1. ordered Ga0.5Al1.5GeSb0.5As1.5 [R3m], (11-20) surface plane: DFT-r2SCAN E_vac − E_VBM 5.09 eV
2. ScPrO3 [Pnma], (121) surface plane: DFT-r2SCAN (remark: 4f levels left out) E_vac − E_VBM 6.14 eV
3. MnClF [Pmmn], (001) surface: r2SCAN+rVV10 E_vac − E_VBM 7.21 eV
4. SrY2Si3O10 [P-1], (010) surface: DFT-r2SCAN E_vac − E_VBM 6.09 eV
5. Sr26Zn12HfO40 [Cm], (010) surface: DFT-r2SCAN E_vac − E_VBM 2.92 eV
6. Ca3Li4Si2N6 [C2/m], (010) surface plane: DFT-r2SCAN E_vac − E_VBM 2.94 eV
7. CuSr2LiAs2 [P-6m2], (11-24) surface plane: r2SCAN+rVV10 E_vac − E_VBM 3.38 eV
8. natroxalate (Na2C2O4), (11-1) surface plane: r2SCAN+rVV10 E_vac − E_VBM 6.15 eV
9. Si3As2H6 [I-43m], (310) surface: DFT-r2SCAN E_vac − E_VBM 6.10 eV
10. TaNaN2 [Pmmn], (001) surface plane: r2SCAN+rVV10 E_vac − E_VBM 2.23 eV
11. SrLi2SiO4 [I-42m], (001) surface plane: DFT-r2SCAN E_vac − E_VBM 4.86 eV
12. MgSrCl4 [I4_1/a], (001) surface plane: r2SCAN+rVV10 E_vac − E_VBM 8.03 eV
13. V2MgO6 [C2/m], (20-1) surface plane: DFT-r2SCAN E_vac − E_VBM 8.77 eV
14. ordered In0.75Ga0.25N [Pmn2_1], (210) surface plane: r2SCAN+rVV10 E_vac − E_VBM 5.37 eV
15. TaInZn2N4 [I-42m], (001) surface plane: r2SCAN+rVV10 E_vac − E_VBM 5.06 eV
16. Gd2Si2O7 [Pnma], (100) surface: DFT-r2SCAN E_vac − E_VBM 7.40 eV